Computed values

## BiBaSbB2O7 (space group R3, no. 146)
DFT (PBEsol) results
remark: doubtful: the cell and its end members may not have kept one structure
energy relative to the composition-weighted average of BaSb2B2O7 and BaBi2B2O7 in their R32 forms: 0.725 meV/atom